Computed values

DFT-PBEsol run on SnSi₅ (P2₁/m, No. 11), neutral V_{Si} center (site 3 of 5), supercell of 24 atoms, under tin-rich conditions finished: ΔE_f = 2.1 eV
DFT-PBEsol run on chalcopyrite BeSiAs₂, neutral Si_{Be} center, 32-atom supercell, referenced to the pure elements finished: ΔE_f = 2.2 eV
DFT (LDA) run on NaLiNb₂O₆ (R3, No. 146), neutral Na_{Li} center, 40-atom supercell, referenced to the pure elements (remark: doubtful: it includes the strain energy of another functional's geometry) finished: ΔE_f = 0.1 eV
PW91 run on α-LiSiNO, neutral Oᵢ center, 32-atom supercell, referenced to the pure elements (remark: doubtful: it includes the strain energy of another functional's geometry) finished: ΔE_f = 1.3 eV